Computed values

rev-vdW-DF2//r2SCAN+rVV10 run on α-cristobalite SiO2(101) with a single-silanol surface concentration of 4.9 × 10¹⁴ cm⁻², reaction O-H* + Si2Cl6 + H2O → O-Si(SiCl3)Cl2* + HCl + H2O (first ligand exchange; SiCl3 = trichlorosilyl), 1.63 nm² cell (remark: not checked against measurements) finished: energy of co-adsorbing both molecules before reaction, negative if bound = -1.27 eV, reaction energy with reactants and products at infinite separation = -0.47 eV, net energy change from isolated reactants to isolated products at the most favorable site examined = -0.56 eV, reaction energy from isolated reactants to adsorbed products (before desorption) = -1.42 eV, product desorption energy, both gaseous products = 0.94 eV
HSE06-D3(BJ)//r2SCAN+rVV10 with a CCSD(T) cluster correction run on β-Si3N4(0001) with 6.0 NH2 and 6.0 NH per nm², etch step (*N)Si(OH)3 + H2O(g) + H2O(g) → *NH + H2O(g) + Si(OH)4(g) (H2O breaking the last Si-N back bond, with a second H2O as the proton's relay; once the site has reacted with 2 H2O), 1.50 nm² cell (remark: not checked against measurements) finished: energy change on co-adsorbing the two unreacted molecules (negative means bound) = -1.11 eV, ΔE_rxn with reactants and products at infinite separation = -0.01 eV, reaction energy from separated reactants to adsorbed products = -1.46 eV, ΔE_des for removal of both gas-phase products = 1.45 eV
HSE06-D3(BJ)//r2SCAN+rVV10 run on Si(100)(2×1)-H, one H atop each dimer atom, etch step (*Si)Si(OH)3 + H2O(g) + H2O(g) → *SiH + H2O(g) + Si(OH)4(g) (H2O breaking the last Si-Si back bond, with a second H2O as the proton's relay; once the site has reacted with 2 H2O), 1.18 nm² cell (remark: not checked against measurements) finished: total co-adsorption energy of the two molecules in the initial state, negative for binding = -0.98 eV, ΔE (separated reactants → separated products) = -0.88 eV, reaction energy from the separated reactants to the adsorbed products, before desorption = -1.66 eV, energy to desorb both gaseous products = 0.78 eV